We ran r2SCAN on Ca2PbSnTe4 (R-3m) and found that its G is 25 GPa and its E-modulus is 62 GPa.
We ran r2SCAN on Na2GeO3 (Cmc21) and found that its net spin moment is 0.00 μ_B/atom.
When WO3 (P4/nmm) is calculated with HSE06, the theoretical Eg (direct) is 1.76 eV, the calculated density is 6.94 g/cc and the ΔE vs. competing phases is 8 meV/atom. As measured, WO3 (P21/c) has a smallest direct gap of 3.5 eV (direct optical gap, photoelectrochemical) and a density of 7.16 g/cm³ (specific gravity).
When Ba6Ni5O15 (R32) is calculated with r2SCAN+DMFT at 600 K, the proportion of states on the magnetic ions at that gap's poorer edge is 0.00 %.
When the MgPdAu4 (100) surface (C2/m) is calculated with r2SCAN, the surface energy is 0.97 J/m^2.
When Cd2WMoO8 (I-4) is calculated with r2SCAN, the volume is 12.4 A^3/atom.
We ran r2SCAN+U on RbVF3 (Pm-3m) and found that its largest local moment is 2.28 Bohr magnetons, its magnetic polarization J is 0.00 T and its ferromagnetic stabilization energy relative to the lowest competing magnetic order is -32 meV per magnetic atom.
When the Cd5OS4 (001) surface (P21) is calculated with r2SCAN+rVV10, the surface energy is 0.58 J/m^2.
When SrV4O9 (P4/n) is calculated with HSE06, the theoretical bandgap energy is 3.97 eV.
When CoPt4 (I4/mmm) is calculated with r2SCAN, the net spin moment is 0.67 μ_B/atom.
When beta-ZrNBr is calculated with diffusion Monte Carlo on cohesion (with LDA's fixed nodes, against r2SCAN+rVV10), the change in cohesive energy on going from DFT to diffusion QMC is -0.04 eV per atom.
We ran HSE06 on Cu2BeI4 (I-42m) and found that its theoretical Eg (direct) is 3.78 eV and its theoretical E_gap with SO coupling is 3.53 eV.